Computed values

InGaZnO4 (amorphous, quench rate = 3 K/ps), O atom (bonded to 1 In, 1 Ga and 2 Zn at 1.87 to 2.27 Å), defect-free quenched configuration #3 | r2SCAN with semicore states (remark: such values missed their lab check; a learned potential made the glass) | ¹⁷O C_Q: 2.23 MHz